Computed values

C interstitial at the asymmetric 22° (10 -9 -1 7)/(5 -11 6 7) grain boundary in hcp Ru, MLIP stability rank 74/101 (rank 1 most stable), solute coverage 0.84 atoms/nm² by r2SCAN (remark: not checked against measurements) -> segregation energy from its most stable site in bulk Ru (negative if bound) -0.39 eV
amorphous 2:1:1 indium-gallium-zinc oxide, H atom (neighbours Ga at 1.62 Å (which has 3 O), In at 2.02 Å (5 O); nearest O at 2.56 and 2.67 Å) at an O vacancy holding one H (charge +1; as H on metal; the missing O was bonded to 1 In and 2 Ga; nearest metals Ga at 1.8 Å, In at 2.0 Å, Ga at 2.7 Å, Zn at 3.2 Å and In at 3.3 Å) by HSE06 on r2SCAN geometries (remark: such values missed their lab check, which had only other elements; a learned potential made the glass) -> quadrupole coupling C_Q of ²H 0.072 MHz, field-gradient asymmetry η 0.24
an O vacancy holding one H in amorphous InGaZnO4 of low density (4.75 g/cm³), mean over sites by r2SCAN (remark: a learned potential made the glass; not checked against measurements) -> lowest single-hop barrier (charge +1, from H on metal to a hydroxyl) 1.18 eV, lowest single-hop barrier (charge +1, H moves among the metals) 1.54 eV
Mn on W's site in free-standing monolayer 2H-WSe2 by rev-vdW-DF2 (remark: such values missed their lab check) -> transition level above valence band (-1/-2) 2.27 eV, transition level below conduction band (-1/-2) -0.67 eV, transition level relative to the vacuum level (-1/-2) -3.04 eV